Calculated properties

- MnFeCo3Pd3 (space group Pmmm), under +3% shear between [100] and [001]: PET-OMat-S (machine-learned potential) energy relative to the unstrained cell 3.920 meV/atom, shear stress 3.197 GPa
- CaPd2Ge2 (space group I4/mmm), +3% biaxial strain parallel to (001), zero out-of-plane strain: PET-OMAD-S (machine-learned potential) energy relative to the unstrained cell 17.28 meV/atom, mean in-plane stress, positive in tension 4.587 GPa
- NbHf3O8 (space group C222), +0.8% uniaxial strain along [100]: PET-MAD-S 1.6 (machine-learned potential) energy relative to the unstrained cell 0.360 meV/atom, uniaxial stress, positive in tension 1.046 GPa
- MgZn3O4 (space group P3m1), -0.8% uniaxial strain along [1-100]: rigid-ion Morse (force field) energy relative to the unstrained cell 0.230 meV/atom, uniaxial stress, positive in tension -0.784 GPa
- zinc-blende beryllium selenide, -2.4% [111] uniaxial strain: PET-MAD-S 1.6+D3(BJ) (machine-learned potential) energy relative to the unstrained cell 5.181 meV/atom, uniaxial stress, positive in tension -4.145 GPa
- InGa3N3Sb (space group P3m1), (0001) plane strained biaxially by -2%: GFN1-xTB (tight binding) energy relative to the unstrained cell 8.455 meV/atom, mean in-plane stress, positive in tension -4.644 GPa
- Ta3W2Pt5 (space group P4/mmm), (001) plane strained biaxially by -0.75%: EAM (force field) (remark: doubtful: it relaxed to a cell whose proportions differ from the given one's by over 8%) energy relative to the unstrained cell 1.178 meV/atom, mean in-plane stress, positive in tension -1.572 GPa
- Ag3SnP7 (space group P2_1/m), +3% biaxial strain parallel to (001), zero out-of-plane strain: PET-MAD-S 1.6 (machine-learned potential) energy relative to the unstrained cell 16.68 meV/atom, mean in-plane stress, positive in tension 4.095 GPa
- α-cadmium sulfate, -3% [001] uniaxial strain: PBE energy relative to the unstrained cell 2.557 meV/atom, uniaxial stress, positive in tension -1.788 GPa
- zinc-blende aluminum phosphide (space group F-43m), uniaxial strain ∥ [110]: +1.6%, transverse dimensions constant: PBEsol energy relative to the unstrained cell 2.486 meV/atom, uniaxial stress, positive in tension 2.431 GPa
- In3AsSb2 (space group I-4m2), (001) plane strained biaxially by +2.25%: PBE energy relative to the unstrained cell 5.861 meV/atom, mean in-plane stress, positive in tension 1.205 GPa
- Au4In7Bi (space group Amm2), (100) plane strained biaxially by +1.6%: RPBE (remark: doubtful) energy relative to the unstrained cell 3.125 meV/atom
- δ-tungsten mononitride (space group P-6m2), +1.6% biaxial strain parallel to (0001), zero out-of-plane strain: SevenNet-l3i5 (machine-learned potential) energy relative to the unstrained cell 14.56 meV/atom, mean in-plane stress, positive in tension 13.62 GPa
- Na2IrO3 (space group C2/m), -3% biaxial strain in the (001) plane: SevenNet-0 (machine-learned potential) energy relative to the unstrained cell 11.73 meV/atom, mean in-plane stress, positive in tension -5.296 GPa
- LaH2F (space group P6/mmm), +0.8% uniaxial strain along [11-20]: SevenNet-0 (machine-learned potential) energy relative to the unstrained cell 0.336 meV/atom, uniaxial stress, positive in tension 0.765 GPa
- ScHfMo2Ga2 (space group Amm2), -1.5% [010] uniaxial strain: PBEsol energy relative to the unstrained cell 2.194 meV/atom, uniaxial stress, positive in tension -2.631 GPa